Simulation summary

CoNi2AgAl4 (Pmmm) by GGA-PBE -> formation energy -0.45 eV/atom
FePtPdNi (Pmmm, orthorhombic) by GGA-PBE (remark: doubtful: it includes the strain energy of another functional's geometry) -> formation energy -0.12 eV/atom
YGaAl2N4 (Pm, monoclinic) by GGA-PBE (remark: doubtful: it includes the strain energy of another functional's geometry) -> formation energy -1.18 eV/atom
Sr2ZrOsO6 (P4/mmm, tetragonal) by MACE-MPA-0 (machine-learned potential) -> formation energy -2.57 eV/atom